DFT-PBEsol gives a La6SbBi5(010) slab (C2/m, no. 12) (20.8 Å film) a surface energy of 0.96 J/m2.
BEEF-vdW predicts that a (100)-oriented surface of ScCo4Sb2 (scandium cobalt antimonide) (P42/mnm, no. 136) (3.6 Å film) (remark: doubtful: it includes the strain energy of another functional's geometry) has a surface energy of 1.27 J/m2.
DFT (r2SCAN) gives a (100)-oriented surface of Cu3Ge (copper germanide) (I4/mmm, no. 139) (11.0 Å film) a surface energy of 1.30 J/m2.
PET-OMat-S (machine-learned potential) predicts that a (11-20)-oriented surface of Ni-Cu compound Ni3Cu (R-3m, no. 166) (6.2 Å film) has a surface energy of 2.27 J/m2.
r2SCAN+SOC gives a (110)-oriented surface of Mo-Ir-Al compound MoIr3Al2 (P4/mmm, no. 123) (4.1 Å film) a surface energy of 2.65 J/m2.
PET-OMat-S (machine-learned potential) predicts that the (100) surface of CaNi2O5 (Pmmn) (5.4 Å film) has a surface energy of 0.75 J/m2.
PET-MAD-S 1.6+D3(BJ) (machine-learned potential) predicts that a (100)-oriented surface of HgTl4S2 (mercury thallium sulfide) (P-1, no. 2) (11.6 Å film) has a surface energy of 0.30 J/m2.
PBEsol+D3(BJ) predicts that an ordered In0.8Al0.2N(100) slab (I-4m2, no. 119) (6.9 Å film) (remark: doubtful: it includes the strain energy of another functional's geometry) has a surface energy of 1.91 J/m2.
DFT (LDA) predicts that the (010) surface of Rb2ZrCl4Br2 (C2/m) (14.5 Å film) (remark: doubtful: it includes the strain energy of another functional's geometry) has a surface energy of 0.11 J/m2.
DFT-PBEsol gives the (110) surface of Ba3Pd2Ge4 (C2/m) (15.9 Å film) a surface energy of 0.81 J/m2.
DFT (r2SCAN) predicts that an In2Ga2BAs5(010) slab (Cm, no. 8) (5.9 Å film) has a surface energy of 0.60 J/m2.
mBEEF predicts that the (101) surface of SrNi4In2 (I4/mcm) (8.3 Å film) (remark: doubtful: it includes the strain energy of another functional's geometry) has a surface energy of 1.06 J/m2.
r2SCAN+SOC predicts that a (100)-oriented surface of YTaGe (yttrium tantalum germanide) (P4/nmm, no. 129) (4.0 Å film) has a surface energy of 1.83 J/m2.
PET-OMAD-S (machine-learned potential) predicts that a (10-10)-oriented surface of Zr2Ge (zirconium germanide) (P-62m, no. 189) (19.2 Å film) has a surface energy of 1.82 J/m2.
r2SCAN+D3(BJ) predicts that the (100) surface of Ba2HfSe4 (I4/mmm) (12.8 Å film) has a surface energy of 0.56 J/m2.
hybrid DFT (HSE06) predicts that a (100)-oriented surface of Nb-In compound Nb2In5 (P4/mbm, no. 127) (15.0 Å film) (remark: doubtful: it includes the strain energy of another functional's geometry) has a surface energy of 1.45 J/m2.
PET-MAD-S 1.6 (machine-learned potential) predicts that an ordered In0.4Ga0.6Sb(100) slab (I-4m2, no. 119) (8.9 Å film) has a surface energy of 0.50 J/m2.
SevenNet-0 (machine-learned potential) gives a (10-10)-oriented surface of V-Cr compound V5Cr (P63/mmc, no. 194) (8.5 Å film) a surface energy of 2.53 J/m2.
WC predicts that the (100) surface of CdHg2S3 (Imm2) (6.2 Å film) (remark: doubtful: it includes the strain energy of another functional's geometry) has a surface energy of 0.40 J/m2.
PET-OMat-S (machine-learned potential) predicts that a (110)-oriented surface of Ti-Co-In compound Ti2CoIn (C2/m, no. 12) (9.0 Å film) has a surface energy of 1.53 J/m2.
AM05 predicts that a Pd2AsSe(001) slab (P21/c, no. 14) (11.4 Å film) (remark: doubtful: it includes the strain energy of another functional's geometry) has a surface energy of 0.94 J/m2.
MACE-MPA-0 (machine-learned potential) gives the (110) surface of Ti8Ir2Ga (C2/m) (8.2 Å film) a surface energy of 2.04 J/m2.
DFT (r2SCAN) predicts that a RaPo3(100) slab (P4/mbm, no. 127) (12.3 Å film) has a surface energy of 0.26 J/m2.
DFT (r2SCAN) gives a (110)-oriented surface of Ca-Y-Rh compound CaY4Rh5 (P4/mmm, no. 123) (7.2 Å film) a surface energy of 1.41 J/m2.